RbCs$_{2}$AsF$_{6}$ (space group Fm-3m), Pb$_{\mathrm{As}}$, 1 in 4 / HISS / theoretical largest gap near E$_{F}$: 3.535 eV / theoretical HOMO-LUMO energy gap ΔE$_{HL}$: 1.704 eV / net spin magnetic moment per cell: 1 μ_B / highest spin moment of any atom: 0.277 μ_B
CuUSb$_{2}$(101) slab (space group P4/nmm), 3.9 Å film / r²SCAN (remark: doubtful: the cell isn't fully relaxed) / magnetization M: 0.77 μB/atom